Computed values

compound; system; theory; principal component of A(¹⁴N) with the smallest absolute value [MHz]; intermediate-magnitude principal value of the ¹⁴N hyperfine tensor [MHz]; largest-magnitude principal component of the nitrogen-14 hyperfine interaction [MHz]; part of the ¹⁴N hyperfine constant a_iso due to core-electron spin polarization [MHz]
hexagonal GaN; magnesium–calcium complex (Mg_Ga–Ca_Ga), charge 0, spin 1, about C1 symmetry, nucleus: N with 2 Ga at 1.93 Å, 1 Mg at 2.09 Å and 1 Ca at 2.23 Å, with the most spin; HSE06; -6.15; -6.25; 49.0; -18.6